Formula, Space group, Case, Functional, Remark, Result
2H-molybdenum diselenide, "P6_3/mmc, no. 194", As_{i}, hybrid DFT (HSE06), a lower state may be missing; this method missed its lab check on levels, zero phonon line (electron capture at charge 0) 0.97 eV; relaxation energy (electron capture at charge 0) 0.01 eV; emission peak if radiative (electron capture at charge 0) 0.95 eV; emission width at 300 K (electron capture at charge 0) 0.07 eV
3R-molybdenum disulphide, -, N_{i}, r2SCAN+rVV10 with HSE06 band edges, a lower state may be missing, zero phonon line (electron capture at charge 0) 0.79 eV; relaxation energy (electron capture at charge 0) 0.05 eV; emission width at 300 K (electron capture at charge 0) 0.12 eV
B3 aluminum antimonide, -, Ti_{i}, hybrid DFT (HSE06), a lower state may be missing; a charge may not be stable; this method missed its lab check on levels, zero phonon line (electron capture at charge +2) 1.51 eV; relaxation energy (electron capture at charge +2) 0.10 eV; mean phonon energy (electron capture at charge +2) 34 meV; lower bound on the Huang Rhys factor (electron capture at charge +2) 3.0; classical barrier to nonradiative capture (electron capture at charge +2) 4.97 eV; emission peak if radiative (electron capture at charge +2) 1.41 eV
h-boron nitride, "P6_3/mmc, no. 194", F_{i}, DD-RSH-CAM, a lower state may be missing; this method missed its lab check on levels, zero phonon line (electron capture at charge 0) 5.18 eV; relaxation energy (electron capture at charge 0) 1.00 eV; mean phonon energy (electron capture at charge 0) 124 meV; classical barrier to nonradiative capture (electron capture at charge 0) 4.41 eV; emission peak if radiative (electron capture at charge 0) 4.19 eV; emission width at 300 K (electron capture at charge 0) 0.84 eV
cristobalite-like germanium diselenide, "I-42d, no. 122", As_{Se}, hybrid DFT (HSE06), not checked against measurements, zero phonon line (hole capture at charge -1) 1.37 eV; relaxation energy (hole capture at charge -1) 0.25 eV; mean phonon energy (hole capture at charge -1) 30 meV; lower bound on the Huang Rhys factor (hole capture at charge -1) 8.3; classical barrier to nonradiative capture (hole capture at charge -1) 1.22 eV; emission peak if radiative (hole capture at charge -1) 1.11 eV
monoclinic zirconium dioxide, -, Na_{i}, DD-RSH-CAM, a lower state may be missing; this method missed its lab check on levels, zero phonon line (hole capture at charge 0) 5.71 eV; relaxation energy (hole capture at charge 0) 0.82 eV; mean phonon energy (hole capture at charge 0) 71 meV; lower bound on the Huang Rhys factor (hole capture at charge 0) 11.6; classical barrier to nonradiative capture (hole capture at charge 0) 7.32 eV; emission peak if radiative (hole capture at charge 0) 4.89 eV
alpha-gallium(III) oxide, "R-3c, no. 167", Fe_{i}, hybrid DFT (HSE06), a lower state may be missing; this method missed its lab check on levels, zero phonon line (electron capture at charge +3) 2.58 eV; relaxation energy (electron capture at charge +3) 1.06 eV; mean phonon energy (electron capture at charge +3) 71 meV; lower bound on the Huang Rhys factor (electron capture at charge +3) 15.0; classical barrier to nonradiative capture (electron capture at charge +3) 0.54 eV; emission peak if radiative (electron capture at charge +3) 1.52 eV
2H-tungsten diselenide, -, Co_{i}, DD-RSH-CAM, a lower state may be missing; this method missed its lab check on levels, zero phonon line (electron capture at charge +2) 1.01 eV; relaxation energy (electron capture at charge +2) 0.05 eV; emission peak if radiative (electron capture at charge +2) 0.96 eV; emission width at 300 K (electron capture at charge +2) 0.12 eV